Calculated properties

With PBEsol+DMFT, we obtain for NiTaTiGe5 (space group P4/mmm) a max. long-lived d moment (PM state) of 0.123 μ_B, a maximum instantaneous local moment of a d shell of 1.646 μ_B and a ratio of the quasiparticle effective mass to the band mass of 1.123.